First-principles data

SOGGA run on Hf5Zr7Fe2Ni2 (C2) (remark: doubtful: it includes the strain energy of another functional's geometry) finished: energy of mixing from Hf6FeNi and Zr6FeNi in the I4/mmm structure = 15.04 meV/atom